tetragonal Ca2CuAu4Al3 in P-4m2, tetragonal by r2SCAN -> nearest neighbours (Au–Al) 2.49 Å, nearest neighbours (Cu–Au) 2.59 Å, nearest neighbours (Ca–Au) 3.30 Å
orthorhombic ZnNiTiO(PO4)2 in Pnma, orthorhombic by r2SCAN+U -> nearest neighbours (P–O) 1.51 Å, nearest neighbours (Ti–O) 1.72 Å, nearest neighbours (Zn–O) 1.97 Å, nearest neighbours (Ni–O) 2.00 Å
orthorhombic HfTi5In7 in Imm2, orthorhombic by r2SCAN -> nearest neighbours (Ti–Ti) 2.77 Å, nearest neighbours (Ti–In) 2.87 Å, nearest neighbours (In–In) 2.88 Å, nearest neighbours (Hf–In) 2.92 Å
LaNiPt in P-6m2 by r2SCAN -> nearest neighbours (Ni–Pt) 2.45 Å, nearest neighbours (La–Ni) 3.18 Å
HfCo6Ge6 in P6/mmm by r2SCAN -> nearest neighbours (Co–Ge) 2.40 Å, nearest neighbours (Ge–Ge) 2.46 Å, nearest neighbours (Hf–Ge) 2.61 Å
hexagonal Gd3AgSiS7 in P63, hexagonal by r2SCAN -> nearest neighbours (Si–S) 2.10 Å, nearest neighbours (Ag–S) 2.42 Å, nearest neighbours (Gd–S) 2.81 Å
hexagonal Zr5NiSn3 in P63/mcm, hexagonal by r2SCAN -> nearest neighbours (Zr–Ni) 2.62 Å, nearest neighbours (Zr–Zr) 2.93 Å, nearest neighbours (Zr–Sn) 2.97 Å
monoclinic LiPuO2 in P21/c, monoclinic by r2SCAN -> nearest neighbours (Li–O) 1.86 Å, nearest neighbours (Pu–O) 2.29 Å
rhombohedral Na3Tl3PuI8 in R-3m, rhombohedral by r2SCAN+U -> nearest neighbours (Na–I) 3.25 Å, nearest neighbours (Pu–I) 3.26 Å, nearest neighbours (Tl–I) 3.52 Å
monoclinic Y2IrGa3 in Cm, monoclinic by r2SCAN -> nearest neighbours (Ir–Ga) 2.52 Å, nearest neighbours (Ga–Ga) 2.56 Å, nearest neighbours (Y–Ga) 3.01 Å
hexagonal BaAuGe in P63/mmc, hexagonal by r2SCAN -> nearest neighbours (Au–Ge) 2.58 Å, nearest neighbours (Ba–Au) 3.56 Å
trigonal CePaVO6 in P-31c, trigonal by r2SCAN -> nearest neighbours (V–O) 1.96 Å, nearest neighbours (Pa–O) 2.17 Å, nearest neighbours (Ce–O) 2.39 Å